Computed values

BaCaMnO4 in I4mm, on the lattice of BaSrMnO4 by mBJ => largest spin moment on one atom 2.501 μB
CuInCr4Se8 in F-43m, spins up-up-down-down by r2SCAN => largest spin moment on one atom 2.841 μB, energy relative to the parallel start 46.66 meV per Cr atom
CdMoF6 in R-3, +0.8% (0001) biaxial strain by r2SCAN => largest spin moment on one atom 1.281 μB
BaIrGeO6 in P312 by HSE06 => largest spin moment on one atom 1.585 μB
FeTlO3 in R-3 by LDA => largest spin moment on one atom 1.946 μB
Ba2UCuO6 in I4/mmm by MS1 => largest spin moment on one atom 0.656 μB
europium hydride chloride (EuHCl) in P4/nmm by r2SCAN => largest spin moment on one atom 6.803 μB
ScVB2O6 in R-3 by Hartree-Fock => largest spin moment on one atom 1.667 μB
Cu2Cr3TaS8 in R-3m, 120° magnetic order by HSE06 => largest spin moment on one atom 2.702 μB, energy relative to the parallel start 31.46 meV per Cr atom
KUF6 in R-3 by r2SCAN => largest spin moment on one atom 1.101 μB
Ce2CuAuO2S2 in P2_1/m by PBEsol => largest spin moment on one atom 0.520 μB
CsMnVF6 in P312 by LDA => largest spin moment on one atom 4.555 μB
nickel(II) chloride (NiCl2), sheet by PBEsol => largest spin moment on one atom 1.446 μB
Sn2NiF6 in P-3, FM spin arrangement by LDA+U => largest spin moment on one atom 1.791 μB
Tl2LiMnH6 in P-3m1, under 2 GPa by HSE06 => largest spin moment on one atom 1.716 μB
MgVO3 in R-3, spins alternating (10-10) planes by PBEsol (remark: doubtful: the cells may be in different spin or electronic states, so their differences needn't come from the stated change) => largest spin moment on one atom 0.000 μB, energy relative to the ferromagnetic start -29.19 meV per V atom